First-principles data

1. (01-12)-oriented intermetallic Au8Sn3 surface in R-3c: r2SCAN meta-GGA WF 4.71 eV
2. SrGaAsO in Cmcm: r²SCAN+rVV10 formation energy -1.66 eV atom⁻¹
3. Hf2Te in C2/m: DFT (PBEsol) compression modulus 88 GPa
4. manganese osmium germanide (Mn2OsGe5) in P-4n2: r2SCAN meta-GGA average formation energy E_f for a vacancy set 0.28 eV
5. nickel rhodium arsenide (NiRhAs6) in C2/m: r²SCAN+rVV10 elastic shear modulus 68 GPa, tensile modulus 171 GPa
6. radium zirconium oxide (Ra3Zr2O7) in I4/mmm: r2SCAN meta-GGA elastic shear modulus 62 GPa, tensile modulus 159 GPa
7. indium aluminum arsenide (InAl3As4) in P-43m, vanadium-on-indium substitution: r²SCAN, against HSE06's band edges donor depth below E_c 2.16 eV, acceptor ionisation energy (E_A − E_V) 1.69 eV, deepest defect level measured from the nearest band edge 0.48 eV
8. ZrZn in Pm-3m, (111) surface: DFT-LDA WF 4.17 eV